First-principles data

Formula	Space group	System	Method	Remark	Result
scheelite-type CaZnF$_4$(1 0 1)	-	terminated by F over Ca, from the bulk band edges	hybrid DFT (HSE06)	-	ionization energy 8.5 eV
Li$_3$SbO$_4$	#13	missing Li atom, site 2f at 0.5 0.89 0.25, in the growth that favours it most	r²SCAN with HSE06 band edges	further charges may be stable	formation energy with Fermi level at valence band top (charge 0) 1.88 eV; formation energy with Fermi level at valence band top (charge -1) 3.55 eV
KBaAsO$_4$(2 1 0)	#62	terminated by O over O, from the bulk band edges	DFT (r2SCAN)	-	ionization energy 6.6 eV
CaP7	P21/c	(10-2) surface, ending in CaP over 2 P	DFT (r2SCAN)	-	tensile surface stress averaged over directions 0.2 N/m
strontium magnesium antimonide (SrMg$_2$Sb$_2$)	#164	Li at the Sr position	r²SCAN+rVV10 with HSE06 band edges	-	transition level above valence band (0/-1) 0.04 eV; transition level below conduction band (0/-1) 1.47 eV
intermetallic Y$_3$Mg$_5$(0 0 1)	#65	terminated by Y$_2$Mg$_2$ over YMg$_3$ and, on the other side, terminated by YMg$_3$ over Y$_2$Mg$_2$	DFT (r2SCAN)	-	mean surface energy 0.99 J/m²; mean tensile surface stress averaged over directions 0.3 N/m
hexagonal-diamond Ge	#194	substitutional N atom	r²SCAN with HSE06 band edges	-	unpaired electrons (charge 0) 1; unpaired electrons (charge -1) 0.00
intermetallic Pt$_8$Al$_{21}$(1 0 1)	#88	terminated by Al over PtAl$_3$, Pt, Al, PtAl and 4 Al	DFT (r2SCAN)	-	tensile surface stress averaged over directions 2.1 N/m
gallium tin telluride (Ga$_2$SnTe)	#122	(1 1 0) surface, terminated by a half layer of Ga$_2$SnTe over Ga$_2$SnTe and Ga$_2$SnTe	r²SCAN+rVV10	-	work function 4.7 eV
Sr2CoTaO6(100)	Fm-3m, no. 225	top layer CoTaO4, then Sr2O2, from the bulk band edges	r²SCAN+U	-	electron affinity 3.8 eV
epsilon-Fe$_2$N	#162	Mo at infinite dilution	DFT (r2SCAN)	it replaces Fe	heat of solution at saturation 0.63 eV; change of volume 4.6 Å³ per solute atom; solute moment -0.3 μB
garnet Y$_3$Al$_5$O$_{12}$	-	$\mathrm{As_{i}}$ migration, charge state -1	hybrid DFT (HSE06)	In r2SCAN a form with the displaced host atom further from the guest, or the host further rearranged, lies up to 0.4 eV below the lowest compact form; The lowest form's or the saddle's largest moves, in the smaller cell and then in HSE06, add up to over 0.8 Å, so HSE06's value is less sure	migration barrier (in all three dimensions) 0.95 eV
PrErH$_2$Cl$_4$	#187	interstitial Cl	r²SCAN+rVV10 with HSE06 band edges	4f levels left out	transition level above valence band (+1/-1) 2.54 eV; transition level below conduction band (+1/-1) 2.46 eV
cesium gold tin sulfide (Cs$_2$Au$_2$SnS$_4$)	#70	(0 1 1) surface, terminated by Cs over S, from the bulk band edges	r²SCAN+rVV10	-	ionization energy 4.5 eV
scandium oxide (Sc$_4$O)	#64	(0 1 0) surface, terminated by Sc over Sc and O	DFT (r2SCAN)	-	surface energy 1.3 J/m2
CaAl2O(BO3)2	R-3c	neutral Ca vacancy, Ca-rich	DFT (r2SCAN)	-	defect formation energy 11.7 eV